Computed values

r²SCAN run on Ca2NiAsN [P4/mmm] finished: saturation magnetisation μ_0M_s = 0.013 T, degree of spin polarisation at the Fermi energy = 2 %
r²SCAN run on hexagonal SrRuGe₃ [P6₃/mmc, #194] finished: CIELAB lightness L* = 77, CIE a* = 2, b* = -4, CIE 1976 a,b chroma = 5
HSE06 run on trigonal AgPt₂Te₃ [P3̄m1, #164] finished: calculated band-gap energy (incl. SOC) = 0.00 eV
r²SCAN run on cubic BaCoGa₃ [Pm3̄m, #221] finished: unscreened Drude plasma frequency ħω_p = 1.96 eV, lowest volume plasmon energy Ep = 12.60 eV, solar-weighted absorptance of an optically thick sample = 49 %, daylight transmission at 10 nm thickness = 21 %, average interband contribution to Im(ε) in the 800–2500 nm range = 26
r²SCAN run on Ba3Zn4Ge4 [Immm] finished: shear modulus = 35.6 GPa, Young's modulus E = 86.5 GPa, Poisson's ratio ν = 0.21, density = 5.89 g/cm³, incompressibility K = 49.7 GPa, universal anisotropy = 0.20
HSE06 run on KNaBeH4 [P63] finished: calculated min. direct gap = 5.86 eV, calculated band-gap energy (incl. SOC) = 5.66 eV
r²SCAN+rVV10 run on BaAgSe2 [P4/nmm] finished: real dielectric function ε1(633 nm) = 2.7, dielectric loss factor ε″ at 633 nm wavelength = 1.2
r²SCAN run on triclinic Cu₇ZnAl₄ [P1̄, #2] finished: ωp = 6.84 eV, rms Fermi velocity ⟨v_F²⟩^(1/2) = 11.0 ×10⁵ m/s, ρ0λ product = 12.1 ×10⁻¹⁶ Ω m², lowest Drude plasma frequency = 6.32 eV, largest intraband plasma frequency = 7.62 eV, ρλ along the most favorable axis = 10.1 ×10⁻¹⁶ Ω m²